[DFT (PBEsol)] Tl2PbBr2I2 (C2/m): mean electronic dielectric constant ε∞ = 6.167, isotropically averaged refractive index n(λ → ∞) = 2.483
[DFT (r2SCAN)] ZrTi2GeO8 (Pmmm): mean electronic dielectric constant ε∞ = 5.713, isotropically averaged refractive index n(λ → ∞) = 2.390
[DFT (r2SCAN)] Hf2ZrSe4S2 (Cm) (remark: doubtful): mean electronic dielectric constant ε∞ = 10.20, isotropically averaged refractive index n(λ → ∞) = 3.193
[DFT (PBEsol)] Ga3Al4As7 (R3m) (remark: doubtful): mean electronic dielectric constant ε∞ = 11.23, orientation-averaged phonon thermal conductivity at 300 K = 29.64 W m⁻¹ K⁻¹, κph(300 K) perpendicular to the c axis = 33.62 W m⁻¹ K⁻¹, c-axis lattice thermal conductivity at 300 K = 21.67 W m⁻¹ K⁻¹, κl,avg (300 K, no isotope scattering) = 29.92 W m⁻¹ K⁻¹, isotropically averaged refractive index n(λ → ∞) = 3.351
[GAM] Rb5AgO2Te (P4/mmm) (remark: doubtful): mean electronic dielectric constant ε∞ = 3.543, isotropically averaged refractive index n(λ → ∞) = 1.882
[DFT (PBEsol)] zirconium iridium phosphide ZrIrP (F-43m) (remark: doubtful): mean electronic dielectric constant ε∞ = 16.82, isotropically averaged refractive index n(λ → ∞) = 4.101
[DFT (r2SCAN)] K2GeCl6 (I4/m): mean electronic dielectric constant ε∞ = 2.826, isotropically averaged refractive index n(λ → ∞) = 1.681
[DFT (r2SCAN)] BaSr3Mg2As3P (Cm): mean electronic dielectric constant ε∞ = 7.496, isotropically averaged refractive index n(λ → ∞) = 2.738
[r²SCAN+D3(BJ)-ATM] Sc2ZnGeO6 (R3): mean electronic dielectric constant ε∞ = 4.278, isotropically averaged refractive index n(λ → ∞) = 2.068, extraordinary minus ordinary refractive index = -0.046
[DFT (LDA)] Zn4SiGeO8 (F-43m): mean electronic dielectric constant ε∞ = 4.199, isotropically averaged refractive index n(λ → ∞) = 2.049, extraordinary minus ordinary refractive index = 0.000
[DFT (PBEsol)] Ca4NAsTe (Cmcm) (remark: doubtful): mean electronic dielectric constant ε∞ = 8.345, isotropically averaged refractive index n(λ → ∞) = 2.889
[DFT (r2SCAN)] KNa5H4F2 (Cmmm): mean electronic dielectric constant ε∞ = 2.478, isotropically averaged refractive index n(λ → ∞) = 1.574
[DFT (PBEsol)] zinc oxide ZnO (P4_2/mnm) (remark: doubtful: two programs disagree under PBEsol): mean electronic dielectric constant ε∞ = 5.024, isotropically averaged refractive index n(λ → ∞) = 2.241 [experiment: ZnO (hexagonal, P63mc): refractive index = 2.02 (anisotropic); ZnO (wurtzite, P63mc): electronic permittivity = 3.75]
[EV93] NaLi5H4At2 (C222): mean electronic dielectric constant ε∞ = 4.382, isotropically averaged refractive index n(λ → ∞) = 2.093
[DFT (LDA)] SrInO6I (P312): mean electronic dielectric constant ε∞ = 3.428, isotropically averaged refractive index n(λ → ∞) = 1.852, extraordinary minus ordinary refractive index = -0.157
[r²SCAN+D4] Rb2ZnCdOSe2 (Cm): mean electronic dielectric constant ε∞ = 4.448, isotropically averaged refractive index n(λ → ∞) = 2.109